{"formula": "tetragonal Sc3VNi12", "sg": "P4/mmm, no. 123", "xc": "DFT (r2SCAN)", "normalized volume derivative of the magnetic moment, (V/M)(dM/dV)": 1.81, "bulk modulus −V(∂P/∂V) [GPa]": 177}
{"formula": "rhombohedral Ba3YMnS6", "sg": "R-3c, no. 167", "xc": "r2SCAN+rVV10", "normalized volume derivative of the magnetic moment, (V/M)(dM/dV)": 0.26, "bulk modulus −V(∂P/∂V) [GPa]": 56.7}